Formula; Space group; Case; Functional; Remark; Relative total energy (R3m phase taken as zero) [meV/atom]
wurtzite SiC; -; initialized in the wurtzite phase; LDA; doubtful: it includes the strain energy of another functional's geometry; 2.62
GeSb2S4; R-3m; -; LDA; doubtful: it includes the strain energy of another functional's geometry; 185.4
4H-ZnS; -; input structure in space group P63mc; LAK; doubtful: it includes the strain energy of another functional's geometry; 1.30
ordered CdSe₀.₅Te₀.₅; P-4m2; -; AM05; doubtful: it includes the strain energy of another functional's geometry; -3.36
wurtzite GeC; -; initialized in the wurtzite phase; GFN1-xTB (tight binding); -; 6.38
cubic BaTiO3; Pm-3m; -; r²SCAN; doubtful: it includes the strain energy of another functional's geometry; 8.18
GeTe; F-43m; -; GGA-PBEsol; -; 353.6
KNbO₃; C2/m; -; r2SCAN+D3(BJ)-ATM; -; 119.3